Simulation summary

According to DFT (r2SCAN), GaCo5Nb2B2 [#127] has a magnetisation of 0.44 T and a spin polarisation at Fermi level of 50 %.

According to r2SCAN+U, KTlWF6 [P-31c] has a magnetisation of 0.13 T.

According to DFT (r2SCAN), Ti6ScGe4 [#166] has a magnetisation of 0.37 T and a spin polarisation at Fermi level of -32 %.

According to DFT (r2SCAN), Rh4FeGe2 [#166] has a magnetisation of 0.50 T and a spin polarisation at Fermi level of -12 %.